ordered In0.5Ga0.5N [P3m1] / PBE / Voigt–Reuss–Hill shear modulus: 69.31 GPa / VRH-averaged elastic modulus E: 178.2 GPa / C11: 231.1 GPa / C12: 92.95 GPa / C13: 79.28 GPa
cubic perovskite lead titanium oxide, at the lattice parameters of BaTiO3 / PW91 / Voigt–Reuss–Hill shear modulus: 79.38 GPa / VRH-averaged elastic modulus E: 201.1 GPa / C11: 230.0 GPa / C12: 100.4 GPa / C44: 90.90 GPa; vs expt.: unstrained PbTiO3 (P4mm): Young's modulus 81 GPa (298 K); unstrained PbTiO3 (cubic paraelectric, Pm-3m): C11 234 GPa (783 K), C44 62 GPa (783 K)
CuMo3WTa [R3m] / EAM (force field) / Voigt–Reuss–Hill shear modulus: 90.01 GPa / VRH-averaged elastic modulus E: 238.8 GPa / C11: 352.2 GPa / C12: 167.3 GPa / C13: 168.7 GPa / C33: 348.4 GPa
ordered Al0.8In0.2N [R-3m] / PET-OMat-S (machine-learned potential) / Voigt–Reuss–Hill shear modulus: 155.9 GPa / VRH-averaged elastic modulus E: 377.7 GPa / C11: 469.4 GPa / C12: 141.4 GPa / C13: 58.81 GPa / C33: 508.2 GPa
SnSiO4 [I41md] / MACE-MPA-0+D3(BJ) (machine-learned potential) / Voigt–Reuss–Hill shear modulus: 89.95 GPa / VRH-averaged elastic modulus E: 237.4 GPa / C11: 419.9 GPa / C12: 10.25 GPa / C13: 161.9 GPa / C33: 558.4 GPa
Zr3Si3N8 [P-6] / PBEsol / Voigt–Reuss–Hill shear modulus: 30.04 GPa / VRH-averaged elastic modulus E: 83.43 GPa / C11: 159.6 GPa / C12: 121.1 GPa / C13: 69.29 GPa
Ni4Co2FeMn [Pmm2] / PET-OMat-S (machine-learned potential) / Voigt–Reuss–Hill shear modulus: 85.99 GPa / VRH-averaged elastic modulus E: 221.8 GPa / ν (Hill average): 0.289 / polycrystalline longitudinal sound velocity: 5.790 km/s / polycrystalline shear wave velocity: 3.152 km/s / θD from elastic constants: 469.1 K
AlSc3Y2N6 [Cm] / MACE-MPA-0+D3(BJ) (machine-learned potential) / Voigt–Reuss–Hill shear modulus: 119.5 GPa / VRH-averaged elastic modulus E: 288.4 GPa / ν (Hill average): 0.206 / polycrystalline longitudinal sound velocity: 8.110 km/s / polycrystalline shear wave velocity: 4.934 km/s / θD from elastic constants: 710.0 K